Computed values

Within HSE06 (VASP, unrelaxed, cutoff ev: 420, datasets: semicore, k points: 2), P for Ge in the film (site 6, with 5 Ti and 2 Si as neighbours) at a contact of amorphous Ti0.50(Si,Ge)0.50 on Si0.5Ge0.5, sample 6 is found to have an E$_{seg}$ (bulk → site) of -1.20 eV and a Φ$_{Bn}$ shift of -0.054 eV.
Within HSE06 with spin–orbit coupling, B for Si in plane 4 (site 2, with 4 Si as neighbours) at a contact of amorphous Ti0.50Si0.50 on Si, sample 10 is found to have an E$_{seg}$ (bulk → site) of -0.6 eV and a Φ$_{Bn}$ shift of 0.933 eV.